HfZrN2 (Pmmn), (100) surface, 14.1 Å film | rMS-RPBEl (remark: doubtful: it includes the strain energy of another functional's geometry) | surface formation energy: 2.4 J/m²
NaLi2CrO4 (I-42m), (100) surface, 7.5 Å film | DFT-HSE06 (remark: doubtful) | computed band gap Eg: 1.1 eV
SrYAuSe3, (010) film, about 8 Å thick (on the ordered crystal's own axes), with Te for the outermost Se | DFT-PBEsol | ionization potential: 5.2 eV
Cd3MgSe3Te (P3m1), Cl(Se) (site 3 of 3), 1 out of 12 | DFT-r2SCAN | unit-cell parameter a: 4.414 Å | lattice constant c: 14.31 Å | average distance from the dopant site to its 4 nearest neighbors: 2.813 Å | relative change in mean atomic volume: 1.234 %
Hf6MnZn5 (Immm), (001) surface, 6.8 Å film | DFT-HSE06 | computed band gap Eg: 0.0 eV
Y-Pd-Al compound YPd5Al2 (I4/mmm) | DFT-HSE06 (remark: doubtful: it includes the strain energy of another functional's geometry) | formation energy: -1.1 eV atom⁻¹
Y-Ir-Ga compound Y2Ir3Ga (P63/mmc), Si(Ga), 1 out of 6 | r2SCAN+SOC | density of states within about 0.4 eV of the Fermi energy: 0.604 states/eV per atom
strontium nickel germanide Sr2NiGe (R3m), neutral Ni(Ge), 28-atom supercell, referenced to the pure elements | DFT-HSE06 (remark: doubtful: it includes the strain energy of another functional's geometry) | formation energy E_f: 1.7 eV
Mg8Hg4TeS7Se4 (P3m1) | DFT-r2SCAN (remark: doubtful: it includes the strain energy of another functional's geometry) | excess enthalpy over a mechanical mixture of P3m1 HgMg2S2Se and P3m1 HgMg2Te2Se: 1.997 meV atom⁻¹
Ti2MoC3 (Pnma), (001) surface, 13.7 Å film | DFT-PBEsol | density of states within about 0.2 eV of the Fermi energy: 0.372 states/eV per atom
NaIBr2 (P63/mmc), Se(Br), 1 out of 16 | r2SCAN+D3(BJ)-ATM | total spin magnetic moment of the cell: 1 μ_B | maximum local spin moment: 0.306 μ_B
Pb4MgS2Se3 (Cm), In(Pb) (site 4 of 4), 1 out of 12 | DFT-r2SCAN | computed maximum bandgap in the neighbourhood of the Fermi energy: 0.576 eV | computed E_LUMO − E_HOMO: 0.000 eV
Ag-Zn compound Ag4Zn3 (I4/mmm), neutral V(Ag) (site 1 of 2), supercell of 35 atoms | vdW-DF2 (remark: doubtful) | density of states within about 0.4 eV of the Fermi energy: 0.296 states/eV per atom
Sr3Al2Si2 (Immm), (010) surface, 4.8 Å film | HSEsol | computed band gap Eg: 0.0 eV
yttrium copper oxide YCu2O4 (C2/c), Ni(Cu), 1 out of 8 | DFT-HSE06 | density of states within about 0.4 eV of the Fermi energy: 0.000 states/eV per atom | total spin magnetic moment of the cell: 3 μ_B | maximum local spin moment: 0.711 μ_B
Ba2CaGa2P4 (C2/m) | DFT-HSE06 | mean atomic volume: 25 Å³/atom
Ga3In5P4As4 (Cm), neutral V(Ga) (site 3 of 3), supercell of 32 atoms | DFT-PBEsol (remark: doubtful) | total spin magnetic moment of the cell: 0.179 μ_B | maximum local spin moment: 0.036 μ_B
MoAl5 (R-3c) | AM05 | density of states within about 0.4 eV of the Fermi energy: 0.260 states/eV per atom
Sn2Si3C2Ge3 (C2), Sb(Sn), 1 out of 6 | DFT (LDA) (remark: doubtful: it includes the strain energy of another functional's geometry) | energy of substitution: 0.5 eV
BaPt2P3 (P21/c), Pd substituting for Pt (site 1 of 3), 1 in 8 | DFT-r2SCAN | unit-cell parameter a: 8.392 Å | cell length b: 5.794 Å | lattice constant c: 11.67 Å | average distance from the dopant site to its 4 nearest neighbors: 2.355 Å | relative change in mean atomic volume: 0.067 %
TiZr2GeO8 (I-4), Ga(Ge), 1 out of 4 | DFT-r2SCAN | total spin magnetic moment of the cell: 0.997 μ_B | maximum local spin moment: 0.093 μ_B
Sc4SiSe3 (I4/mmm), (100) surface, 8.1 Å film | DFT-HSE06 (remark: doubtful: it includes the strain energy of another functional's geometry) | surface formation energy: 0.6 J/m²
SrNi2Si2 (I4/mmm), (101) surface, 3.7 Å film | DFT (LDA) (remark: doubtful: it includes the strain energy of another functional's geometry) | surface formation energy: 1.6 J/m²
SrAl2S4 (Cccm), neutral S vacancy (site 2 of 2), 28-atom cell, from the pure elements | DFT-PBEsol | formation energy E_f: 3.6 eV